* hydroxylated ZrO₂(1̄11) in the monoclinic phase, with 4.5 bridging OH/nm², reaction Mo(CO)6 → Mo(CO)5* + CO, 1.33 nm² surface unit cell: rev-vdW-DF2//r²SCAN+rVV10 (remark: r2SCAN+rVV10 missed its lab check on barriers) activation barrier relative to the adsorbed state 1.06 eV, saddle-point energy relative to the isolated reactants 0.56 eV